Simulation summary

F-terminated Si(100)-(2×1) (one F per dimer atom), recoil ejection of F from the surface, outermost F atom with 1 F-Si bond to the surface, recoil along the outward surface normal, 1.18 nm² cell, 0 K
functional: r²SCAN molecular dynamics
remark: this method missed its lab check on differences between elements' cohesive energies
threshold recoil energy: 6.78 eV
ratio of the threshold recoil energy to the frozen-atom removal energy: 1.19